DFT results

α-cristobalite SiO2(101) with 4.9 single silanols per nm², band of the O-H stretch of OH bonded to Hf and Si (one mode per cell) at the reacting site after the step Hf-O-H* + ZnEt2 → Hf-O-ZnEt* + C2H6 (earlier: HfCl4 binds at O-H and loses Cl as HCl, then H2O replaces the grafted group's Cl with OH, releasing HCl (three times)), 1.6 nm² cell | r²SCAN+rVV10 (remark: not checked against measurements; the product may have lower forms) | integrated IR absorption intensity per cell, polarised along the surface normal: 12 km/mol
β-Si3N4(0001) covered with NH2 (6.0 nm⁻²) and NH (6.0 nm⁻²), band of the rock of NH2 bonded to Si (mixed with the Si-N stretch of NH2 bonded to Si; motion of the slab's own bonds; the lower in wavenumber of 2 such; one mode per cell) at the reacting site after the step N-H* + N-Hf(NH2)3* → (N)2Hf(NH2)2* + NH3 (earlier: HfCl4 binds at N-H and loses Cl as HCl, then NH3 replaces the grafted group's Cl with NH2, releasing HCl (three times)), supercell cross-section 1.5 nm² | rev-vdW-DF2 (remark: not checked against measurements; the product may have lower forms; less sure, as it couples to atoms that were held) | integrated IR absorption intensity per cell, polarised along the surface normal: 10 km/mol
clean Si(001)-2×1, band of the antisymmetric C-H stretch of CH3 bonded to Si (2 modes per cell) at the reacting site after the step SiH3CH3(g) → SiH2CH3* + H* (at the two atoms of one dimer (bare Si and bare Si)), 2.4 nm² cell | rev-vdW-DF2 (remark: not checked against measurements; the product may have lower forms) | integrated IR absorption intensity per cell, polarised along the surface normal: 3.2 km/mol
bare Ir(111), band of the up-and-down vibration of H bonded to three Ir (one mode per cell) at the reacting site before the step OMe* + H* → MeOH (earlier: MeOH dissociates at a bond to H), 1.0 nm² cell | rev-vdW-DF2 (remark: not checked against measurements) | integrated IR absorption intensity per cell, polarised along the surface normal: 0.2 km/mol